First-principles data

Q: What does GGA-PBEsol give for RuGaH<sub>6</sub> [R-3]?
A: The density of states within about 0.2 eV of the Fermi energy is 0.513 states/eV per atom, the spin polarisation of the electronic states near the Fermi level is -72.22 % and the largest local magnetic moment (spin contribution) is 0.432 μB.

Task: estimate the r²SCAN result for MnPt<sub>3</sub>Ni<sub>4</sub> [P4/mmm] (remark: not the ground state).
Answer: density of states within about 0.2 eV of the Fermi energy 0.789 states/eV per atom, spin polarisation of the electronic states near the Fermi level -56.79 % and largest local magnetic moment (spin contribution) 3.784 μB

Q: What does HSE06 give for SrPtZn4 [P-6m2]?
A: The density of states within about 0.2 eV of the Fermi energy is 0.405 states/eV per atom.

Q: What does TM give for NbSn<sub>2</sub>Se<sub>2</sub>S<sub>4</sub> [C2/m] (under biaxial strain of -1.5% in the (001) plane)?
A: The density of states within about 0.2 eV of the Fermi energy is 0.245 states/eV per atom.

Task: estimate the HSE06+D3(BJ) result for 1T-titanium diselenide [P-3m1] (pressure: 0.5 GPa).
Answer: density of states within about 0.2 eV of the Fermi energy 0.145 states/eV per atom, G<sub>H</sub> 38.87 GPa, VRH Young's modulus 92.74 GPa, C11 137.0 GPa, C12 28.58 GPa and C13 18.77 GPa
When TiSe2 (trigonal, P-3m1) at ambient pressure is measured, the C11 is 120 GPa (single crystal, inelastic neutron scattering) and the C12 is 42 GPa (single crystal, inelastic neutron scattering).

Task: estimate the MS-PBEl result for CrCo<sub>3</sub> [Pm-3m].
Answer: density of states within about 0.2 eV of the Fermi energy 1.304 states/eV per atom and mean Fermi velocity ⟨v<sub>F</sub>⟩ 2.254 10⁵ m/s

Q: What does rev-vdW-DF2 give for AgAu<sub>2</sub>Sn [Cmc2<sub>1</sub>] (remark: doubtful)?
A: The density of states within about 0.2 eV of the Fermi energy is 0.367 states/eV per atom.

Task: estimate the LDA result for Mn2Pd3Ni [C2/m] (-2.4% uniaxial strain along [010]).
Answer: density of states within about 0.2 eV of the Fermi energy 0.785 states/eV per atom, spin polarisation of the electronic states near the Fermi level -10.26 % and largest local magnetic moment (spin contribution) 3.601 μB

Task: estimate the LDA result for NbSiC<sub>2</sub> [P6<sub>3</sub>mc].
Answer: density of states within about 0.2 eV of the Fermi energy 0.424 states/eV per atom

Task: estimate the r²SCAN result for BaCuZn<sub>2</sub> [Cmcm] (-0.75% strain applied along the [100] axis).
Answer: density of states within about 0.2 eV of the Fermi energy 0.447 states/eV per atom, E<sub>strain</sub> 0.225 meV per atom and tension-positive uniaxial stress -0.522 GPa

Task: estimate the WC result for Ti<sub>3</sub>Nb<sub>2</sub>C<sub>4</sub> [C2/m] (under biaxial strain of -1.2% in the (010) plane).
Answer: density of states within about 0.2 eV of the Fermi energy 0.357 states/eV per atom

Q: What does vdW-DF3-opt1 give for Au<sub>4</sub>CuBi<sub>4</sub> [I-42m]?
A: The density of states within about 0.2 eV of the Fermi energy is 0.474 states/eV per atom.

Task: estimate the OFR2 result for MnPd [P4/mmm] (pressure: 6 GPa) (remark: not the ground state).
Answer: density of states within about 0.2 eV of the Fermi energy 0.356 states/eV per atom, mean Fermi velocity ⟨v<sub>F</sub>⟩ 6.832 10⁵ m/s, spin polarisation of the electronic states near the Fermi level -28.53 % and largest local magnetic moment (spin contribution) 3.959 μB
Experimentally, MnPd (CuAuI type, P4/mmm) at ambient pressure has an ordered moment of 4.4 μB (for Mn, 298 K, neutron diffraction).

Task: estimate the r2SCAN+SOC result for 211 MAX phase Ta<sub>2</sub>AlC.
Answer: density of states within about 0.2 eV of the Fermi energy 0.334 states/eV per atom

Task: estimate the BEEF-vdW result for Co4AuSn5 [P4/mmm].
Answer: density of states within about 0.2 eV of the Fermi energy 0.747 states/eV per atom, spin polarisation of the electronic states near the Fermi level -42.39 % and largest local magnetic moment (spin contribution) 0.713 μB

Task: estimate the AM05 result for LaLu3As4 [Cmmm].
Answer: density of states within about 0.2 eV of the Fermi energy 0.119 states/eV per atom

Q: What does r²SCAN give for Ni<sub>4</sub>Ru<sub>3</sub>Al [Pmmm]?
A: The density of states within about 0.2 eV of the Fermi energy is 1.117 states/eV per atom.

Task: estimate the GGA-PBEsol result for Li<sub>3</sub>ErBi<sub>2</sub> [P-3m1].
Answer: density of states within about 0.2 eV of the Fermi energy 1.267 states/eV per atom, spin polarisation of the electronic states near the Fermi level -85.78 % and largest local magnetic moment (spin contribution) 2.488 μB

Q: What does OFR2 give for Mg<sub>2</sub>ZnTe<sub>3</sub> [Immm]?
A: The density of states within about 0.2 eV of the Fermi energy is 0.229 states/eV per atom.

Task: estimate the TM result for Cd<sub>2</sub>SeTe [P4/nmm] (+3% strain along [100], no Poisson relaxation).
Answer: density of states within about 0.2 eV of the Fermi energy 0.287 states/eV per atom

Q: What does optB88-vdW give for Cu<sub>7</sub>Cd [Fm-3m] (pressure: 5 GPa)?
A: The density of states within about 0.2 eV of the Fermi energy is 0.308 states/eV per atom.

Q: What does MVS give for VCu3 [Pm-3m] (on the lattice of VIr3)?
A: The density of states within about 0.2 eV of the Fermi energy is 0.546 states/eV per atom, the mean Fermi velocity ⟨v<sub>F</sub>⟩ is 4.182 10⁵ m/s, the spin polarisation of the electronic states near the Fermi level is -3.00 % and the largest local magnetic moment (spin contribution) is 2.329 μB.

Q: What does GGA-PBEsol give for HfTaV<sub>2</sub>C<sub>4</sub> [C2/m] (+3% strain applied along the [100] axis) (remark: doubtful: the average over energy may be far from the value at the Fermi level itself, and can even change the other way)?
A: The density of states within about 0.2 eV of the Fermi energy is 0.401 states/eV per atom.

Task: estimate the LDA result for In2Ni3As [R-3m].
Answer: density of states within about 0.2 eV of the Fermi energy 0.496 states/eV per atom

Task: estimate the mBEEF result for WNb<sub>2</sub>S<sub>4</sub>Se<sub>2</sub> [P3m1] (under biaxial strain of +4.5% in the (0001) plane).
Answer: density of states within about 0.2 eV of the Fermi energy 0.724 states/eV per atom

Task: estimate the HSE06 result for PtAg<sub>3</sub> [I4/mmm] (at the lattice parameters of PtZn<sub>3</sub>).
Answer: density of states within about 0.2 eV of the Fermi energy 0.221 states/eV per atom, mean Fermi velocity ⟨v<sub>F</sub>⟩ 11.75 10⁵ m/s, G<sub>H</sub> 62.63 GPa, VRH Young's modulus 175.4 GPa, C11 343.9 GPa and C12 321.2 GPa

Task: estimate the PBEsol+SOC result for PuPd<sub>3</sub>C [Pm-3m].
Answer: density of states within about 0.2 eV of the Fermi energy 2.090 states/eV per atom, largest local magnetic moment (spin contribution) 4.685 μB and maximum magnitude of the site-projected orbital moment 3.155 μB

Q: What does HISS give for Ti<sub>6</sub>C [P-31m] (at the lattice parameters of Sc<sub>6</sub>C)?
A: The density of states within about 0.2 eV of the Fermi energy is 0.307 states/eV per atom, the C11 is 60.10 GPa, the C12 is 2.21 GPa, the C13 is -35.85 GPa, the C33 is 4.37 GPa and the C44 is 22.48 GPa.

Task: estimate the HSE12s result for YZn<sub>4</sub>Ga<sub>2</sub> [Cmmm] (pressure: 5 GPa).
Answer: density of states within about 0.2 eV of the Fermi energy 0.257 states/eV per atom

Q: What does OFR2 give for Y<sub>2</sub>Pd<sub>3</sub>ZnSi<sub>4</sub> [P-4m2] (under biaxial strain of +2% in the (001) plane)?
A: The density of states within about 0.2 eV of the Fermi energy is 0.295 states/eV per atom, the E<sub>strain</sub> is 3.768 meV per atom and the average in-plane stress (tensile positive) is 2.272 GPa.

Task: estimate the GGA-PBEsol result for HfZrIr<sub>2</sub>Co<sub>2</sub>Cd<sub>2</sub> [P-4m2] (at the lattice parameters of HfZrIr<sub>2</sub>Co<sub>2</sub>In<sub>2</sub>).
Answer: density of states within about 0.2 eV of the Fermi energy 0.401 states/eV per atom, G<sub>H</sub> 57.94 GPa, VRH Young's modulus 156.4 GPa, C11 271.8 GPa, C12 91.85 GPa and C13 154.5 GPa

Q: What does r²SCAN give for Mg2Ir2Ga3 [C2/m] (+2.4% biaxial strain in the (001) plane, other dimensions held)?
A: The density of states within about 0.2 eV of the Fermi energy is 0.373 states/eV per atom and the average in-plane stress (tensile positive) is 4.517 GPa.